First-principles data

| Compound | Space group | Functional | Remark | Result |
|---|---|---|---|---|
| Ac1 Al1 Ga1 H1 | P3m1, #156 | r2SCAN meta-GGA | - | density of states effective mass for electrons 0.67 m_0; effective conduction band density of states (300 K) 1.4e+19 cm⁻³; energy offset of the second conduction band from the first 1.53 eV; hole effective mass 0.16 m_0; hole density-of-states effective mass 0.28 m_0; effective DOS Nv (T = 300 K) 3.7e+18 cm⁻³ |
| Pd1 Pr1 Sn1 | Pnma, #62 | r2SCAN meta-GGA | - | heat of formation -1.0 eV atom⁻¹ |
| Ba2 S5 Sn1 Zn1 | Cmc21, #36 | r²SCAN+rVV10 | - | 5p-projected electron count per Ba site in the occupied bands 6.0; barium 5p band centre (filled states only, valence band top at zero) -11.82 eV; 3d-projected electron count per Zn site in the occupied bands 10; zinc 3d band centre (filled states only, valence band top at zero) -5.95 eV; 5s-projected electron count per Sn site in the occupied bands 1.2; tin 5s band centre (filled states only, valence band top at zero) -7.75 eV |
| Ba7 Ca1 | Fm-3m, #225 | r2SCAN meta-GGA | - | volume 64 Å3/atom |
| C2 Ge1 In1 Ta4 | P-6m2, #187 | r2SCAN meta-GGA | - | Vzz(In) -19.8 ×10²¹ V/m²; EFG asymmetry (In) 0.00; absolute value of the nuclear quadrupole coupling constant of indium 369 MHz; highest-frequency In NQR line 61.5 MHz; Vzz(Ge) -11.3 ×10²¹ V/m²; EFG asymmetry (Ge) 0.00 |
| Pt1 S3 Se4 Y8 | R-3m, #166 | r2SCAN meta-GGA | - | 4d-projected electron count per Y site in the occupied bands 2.1; 5d-projected electron count per Pt site in the occupied bands 8.9; occupied Pt 5d band centre relative to EF -3.90 eV; 4p-projected electron count per Se site in the occupied bands 4.7; occupied Se 4p band centre relative to EF -4.84 eV; 3p-projected electron count per S site in the occupied bands 4.7 |
| Mn2 Pd8 Ti1 | C2/m, #12 | r2SCAN meta-GGA | metallic, and in good metals electrons carry most of the heat | Pugh's ratio B/G 2.71; longitudinal elastic wave velocity (vl) 4.93 km/s; transverse speed of sound 2.45 km/s; mean sound velocity vm 2.75 km/s; θ_Debye 333 K; minimum lattice thermal conductivity κ_min 0.91 W/mK |
| Cl6 K3 Pm1 | P21/c, #14 | r²SCAN+rVV10 | - | volume 31 Å3/atom |
| Ag2 Au3 S3 | C2, #5 | r²SCAN+rVV10 | - | 4d-projected electron count per Ag site in the occupied bands 9.8; occupied Ag 4d band centre relative to EF -3.83 eV; 5d-projected electron count per Au site in the occupied bands 9.5; occupied Au 5d band centre relative to EF -3.72 eV; 3p-projected electron count per S site in the occupied bands 4.7; occupied S 3p band centre relative to EF -3.64 eV |
| Zr4CoCuP2 | Pm | r2SCAN meta-GGA | - | avg. Bader charge (Zr) 1.46 e; avg. Bader charge (Co) -1.34 e; avg. Bader charge (Cu) -1.17 e; avg. Bader charge (P) -1.68 e |
| C1 Sc1 Te1 Y1 | P-6m2, #187 | r2SCAN meta-GGA | - | N_4d(EF) of Y in states/(eV·Y atom) 0.16; N_3d(EF) of Sc in states/(eV·Sc atom) 0.21; N_2p(EF) of C in states/(eV·C atom) 0.037; N_5s(EF) of Te in states/(eV·Te atom) 0.001; N_5p(EF) of Te in states/(eV·Te atom) 0.13 |
| BaPt2GeSb | P21/m | r2SCAN meta-GGA | - | Vzz(Ba) -3.12 ×10²¹ V/m²; EFG asymmetry (Ba) 0.49; absolute value of the nuclear quadrupole coupling constant of barium 17.8 MHz; highest-frequency Ba NQR line 9.26 MHz; Vzz(Ge) -7.15 ×10²¹ V/m²; EFG asymmetry (Ge) 0.24 |